DFT results

- SrMg₁₁Ag (C2/m): r2SCAN ωp 4.83 eV, vF,rms 6.73 ×10⁵ m/s, ρλ 15.4 ×10⁻¹⁶ Ω m², minimum unscreened plasma frequency 4.59 eV, maximum Drude plasma frequency 5.27 eV, ρ0λ along the best axis 13.9 ×10⁻¹⁶ Ω m²
- Nb₅B₂Sb (I4/mcm): r2SCAN ωp 2.77 eV, vF,rms 4.14 ×10⁵ m/s, ρλ 28.8 ×10⁻¹⁶ Ω m², minimum unscreened plasma frequency 2.43 eV, maximum Drude plasma frequency 3.36 eV, ρ0λ along the best axis 20.5 ×10⁻¹⁶ Ω m²